First-principles data

V_O near the a-SiO2/a-InGaZnO4 interface, model 2, 0.5 Å into the amorphous InGaZnO4 from interface 1 | r2SCAN (remark: one site in one model; one charge is only metastable; the glass itself may hold the carrier; includes a wider rearrangement of the stack; the carrier is trapped on other atoms nearby; the same calculation in HSE06 missed its lab check) | -1/-2 trap level above the valence band edge of amorphous InGaZnO4 1.78 eV